Simulation summary

| Compound | System | Theory | Remark | Result |
|---|---|---|---|---|
| amorphous Ga-Zn oxide (Ga:Zn = 2:1) | O atom (bonded to 3 Ga at 1.85 to 1.96 Å), defect-free, quenched sample 2 | LAK on r2SCAN geometries | such values missed their lab check; a learned potential made the glass | ¹⁷O quadrupolar coupling constant C_Q 4.50 MHz |
| HfO$_{2}$/nitrided SiO$_{2}$ bilayer on a (001)-oriented silicon substrate | Si atom (bonded to 1 H at 1.47 Å and 3 Si at 2.27 to 2.31 Å; 1.0 Å into the Si from the Si/SiO2 interface at the channel's upper face) in a stack | PBEsol ΔSCF on HSE06 geometries | atoms' shifts narrowly missed their lab check; one small model of the interface; the frozen core made Si's shifts 12% too large in test molecules | Si 2p core-level shift with respect to the mean binding energy in the silicon interior -0.31 eV; ΔE$_{B}$(Si 2p, initial state) relative to the Si interior mean -0.52 eV; Si 2p binding-energy shift due to final-state effects (reference: average line inside the silicon) 0.21 eV |
| amorphous SiO$_{2}$ surface with a coverage of 4.1 OH/nm² | etch step (*O)2Si(OH)2 + HCOOH(g) → (*O)Si(OCHO)(OH)2 + *OH (HCOOH breaking the Si-O back bond; once the site has reacted with 1 H2O), initial d(Si-O) = 1.61, 1.63, 1.63, 1.63 Å at the reacting Si, 1.63 Å bond broken, cell area 1.45 nm² | HSE06-D3(BJ)//r2SCAN+rVV10 with a ωB97M-V cluster correction | r2SCAN+rVV10 missed its lab check on barriers; one patch of a glass that a learned potential made; one site of one small amorphous model; the surface is metastable, as it has a lower form | reaction barrier measured from the adsorbed initial state 1.47 eV; ΔE$_{TS}$ vs. isolated reactants 0.63 eV; reverse barrier height 0.61 eV |
| O vacancy in the vicinity of the a-InGa$_{3}$Zn$_{2}$O$_{8}$/a-HfO$_{2}$ interface | 1.0 Å into the amorphous HfO2 from interface 1, total charge +2, reaction: H in the O vacancy + H on a nearby anion → the vacancy + H2 | HISS | one path at one site in one model; the H2 is bound to the site; the end is hardly a minimum; not checked against measurements | reverse reaction barrier 0.04 eV |